Crystal	Symmetry	Case	Method	Remark	Result
La2CaTiO6	R-3	on the lattice of La2PbTiO6	DFT-HSE06	-	calculated lowest direct band-gap energy E_dir 4.800 eV
ordered Ti0.5Hf0.5S2	P-6m2	-	r2SCAN+rVV10	doubtful: it includes the strain energy of another functional's geometry	formation enthalpy -1.50 eV per atom
Zn3Hg3SeTe5	P3m1	at 1.5 GPa	Stillinger-Weber (force field)	without LO-TO splitting	top zone-centre optical mode 300 cm⁻¹
BiSbTe3	Cm	-	HISS	doubtful: it includes the strain energy of another functional's geometry	alloy formation enthalpy from the R3m parent compounds Bi2Te3 and Sb2Te3 -1.366 meV atom⁻¹
CaCuBN	P4/nmm	-	DFT-PBEsol	-	formation enthalpy -0.75 eV per atom
MoWTa	Amm2	-	HSE12	-	V/N 16.2 Å³ per atom
Ga2AgMo	P4/mmm	-	DFT-r2SCAN	-	V/N 15.4 Å³ per atom
Zn2Cd4SeS3Te2	C2	-3% biaxial strain in the (001) plane	DFT-HSE06	without LO-TO splitting	top zone-centre optical mode 293 cm⁻¹
Al2Ni3Co	P2/m	-	PBEsol+SOC	-	net magnetic moment μ 0.28 μ_B/atom
Al2In2La	I4/mmm	-	PET-MAD-S 1.6 (machine-learned potential)	-	V/N 23.7 Å³ per atom
IrPS	Pmn2_1	-	DFT-r2SCAN	without LO-TO splitting	top zone-centre optical mode 502 cm⁻¹
Rh2FeZr3	P4/mmm	-	DFT-PBEsol	-	density of electronic states g(E) within roughly 0.2 eV on either side of the Fermi level 0.883 states/eV per atom; spin polarization around the Fermi energy 10.51 %; modulus of rigidity (Hill average) 34.58 GPa; polycrystalline Young's modulus (Hill) 97.13 GPa; elastic modulus C11 197.7 GPa; elastic modulus C12 136.3 GPa
CdInF3	Pm-3m	on the lattice of InZnF3	evGW@r2SCAN	-	calculated lowest direct band-gap energy E_dir 5.662 eV
Cu2ScSi2	I4/mmm	-	DFT-PBEsol	-	density of electronic states g(E) within roughly 0.2 eV on either side of the Fermi level 0.226 states/eV per atom; direction-averaged Drude plasma frequency 4.447 eV; basal-plane Drude plasma energy ħω_p 4.602 eV; Drude plasma energy ħω_p along the c axis 4.120 eV; directionally averaged resistivity–mean free path product 17.96 10⁻¹⁶ Ω m²; basal-plane ρλ 18.04 10⁻¹⁶ Ω m²
barium zincate	Cmcm	at 5 GPa	DFT-r2SCAN	doubtful: two programs disagree under PBEsol	longest center-to-vertex distance in the Ba coordination polyhedron 2.733 angstrom
AlPt3	P-6m2	on the lattice of Au3Al	DFT-HSE06	-	density of electronic states g(E) within roughly 0.2 eV on either side of the Fermi level 0.397 states/eV per atom
Cu2Sr3O5	Immm	-	DFT-HSE06	-	formation enthalpy -1.89 eV per atom
ordered YCo2Al0.5Ga1.5	Amm2	-	DFT-PBEsol	-	density of electronic states g(E) within roughly 0.2 eV on either side of the Fermi level 0.632 states/eV per atom; modulus of rigidity (Hill average) 46.09 GPa; polycrystalline Young's modulus (Hill) 123.0 GPa; Poisson's ratio (Hill) 0.334; longitudinal sound speed in the polycrystalline material 5.173 km/s; transverse elastic wave velocity in the polycrystal 2.582 km/s
RhNaSe2	R-3m	-	DFT-PBEsol	doubtful	static ε_r 18.8
ordered Cs1.5Li1.5P	R-3m	-	DFT (LDA)	-	bulk modulus K 20 GPa
ordered Mg0.2Cd0.2Zn0.6Te	R3m	-	DD-RSH-CAM	-	calculated VBM–CBM gap 2.34 eV
tetragonal CHN	I4mm	-	DD-RSH-CAM	-	calculated VBM–CBM gap 11.48 eV
NiIrSb	P4/nmm	-	DFT-HSE06	-	calculated VBM–CBM gap 0.00 eV
Mo4Zr	R-3m	-	DFT-r2SCAN	-	volumetric mass density 9.478 g/cc; mean distance to the closest neighbouring atom 2.729 angstrom; a-axis length 4.535 angstrom; unit-cell parameter c 14.02 angstrom; avg. NN distance at the Zr site (8 neighbors) 2.818 angstrom
W2IrRh5	Amm2	-	DFT-PBEsol	-	density of electronic states g(E) within roughly 0.4 eV on either side of the Fermi level 0.682 states/eV per atom; modulus of rigidity (Hill average) 167.5 GPa; polycrystalline Young's modulus (Hill) 430.2 GPa; max. Γ phonon freq. (computed cell) 250.5 cm⁻¹; alloy formation enthalpy from the P63/mmc parent compounds WIr3 and WRh3 -5.742 meV atom⁻¹; Poisson's ratio (Hill) 0.284
scheelite hafnium germanate	-	+2.4% uniaxial strain along [100]	TASK	-	calculated VBM–CBM gap 5.58 eV
AgTiZr2	P4/mmm	-	DFT-r2SCAN	-	minimum optical phonon frequency ω_min at the Γ point (imaginary modes negative) 101.5 cm⁻¹
YGaP2	P-4m2	-	DFT-PBEsol	-	V/N 25.0 Å³ per atom
NiHfP	P-6m2	-	DFT-PBEsol	-	minimum optical phonon frequency ω_min at the Γ point (imaginary modes negative) 136.4 cm⁻¹
AlZnTa2	I4/mmm	-	DFT-r2SCAN	-	V/N 16.2 Å³ per atom
InLi2AsS4	I-42m	-	OFR2	-	formation enthalpy -0.66 eV per atom
ScCuSe2	P-421m	-	DFT-HSE06	-	formation enthalpy -1.32 eV per atom